First-principles data

Calculations on the transition state for the protolysis reaction Rh(CH2CHCH2)3 + CH3CH(CH3)OH → Rh(CH3CH(CH3)O)(CH2CHCH2)2 + CH3CHCH2 in the gas phase (on the singlet surface) with ωB97X-D3(BJ) yield a magnitude of the imaginary wavenumber of 1359 cm⁻¹ and a Hirshfeld fragment charge (first reactant) of 0.11 e.

With ωB97X-D3(BJ), we obtain for the transition state of the gas-phase ligand exchange WH2Cp2 + Al(CH3)3 → WH2(CH3)Cp + Al(CH3)2Cp (on the singlet surface) a magnitude of the imaginary wavenumber of 106 cm⁻¹, a length of the extra tungsten-aluminum bond connecting the two reaction partners of 2.70 Å, a Mayer bond index of the additional W–Al bond joining the two reactants of 0.39, a length of the extra hydrogen-aluminum bond connecting the two reaction partners of 1.75 Å, a Mayer bond index of the additional H–Al bond joining the two reactants of 0.40 and a Hirshfeld fragment charge (first reactant) of 0.12 e.

With ωB97X-D3(BJ), we obtain for the transition state of the gas-phase protolysis Ir(MeCp)(chd) + HI → Ir(chd)I + MeCpH (singlet path; MeCpH: 1-methylcyclopentadiene, chd: 1,3-cyclohexadiene) a magnitude of the imaginary wavenumber of 160 cm⁻¹ and a Hirshfeld fragment charge (first reactant) of 0.58 e.

Calculations on the first-order saddle point on the gas-phase protolysis pathway from BCl3 + HCOOH to BCl2OCHO + HCl (on the singlet surface) with ωB97X-D3(BJ) yield a magnitude of the imaginary wavenumber of 353 cm⁻¹ and a Hirshfeld fragment charge (first reactant) of -0.10 e.

Calculations on the transition state of the gas-phase oxygen transfer Ru(C2H5)Cp(CO) + N2O → RuO(C2H5)Cp(CO) + N2 (singlet path) with ωB97X-D3(BJ) yield a magnitude of the imaginary wavenumber of 915 cm⁻¹, a length of the extra ruthenium-nitrogen bond connecting the two reaction partners of 3.08 Å, a Mayer bond index of the additional Ru–N bond joining the two reactants of 0.15 and a Hirshfeld fragment charge (first reactant) of 0.04 e.

With ωB97X-D3(BJ), we obtain for the transition state of the gas-phase oxidative addition MoCp2 + NH3 → MoH(NH2)Cp2 (singlet path) a magnitude of the imaginary wavenumber of 1240 cm⁻¹ and a Hirshfeld fragment charge (first reactant) of 0.15 e.

Calculations on the transition state of the gas-phase silylation WH2Cp2 + SiH4 → WH(SiH3)Cp2 + H2 (singlet path) with ωB97X-D3(BJ) yield a magnitude of the imaginary wavenumber of 1059 cm⁻¹, a length of the extra hydrogen-silicon bond connecting the two reaction partners of 1.77 Å, a Mayer bond index of the additional H–Si bond joining the two reactants of 0.25 and a Hirshfeld fragment charge (first reactant) of 0.42 e.

Calculations on the gas-phase ligand-exchange TS for WCl6 + Al(C2H5)3 → W(C2H5)Cl5 + Al(C2H5)2Cl (on the singlet surface) with ωB97X-D3(BJ) yield a magnitude of the imaginary wavenumber of 121 cm⁻¹ and a Hirshfeld fragment charge (first reactant) of 0.21 e.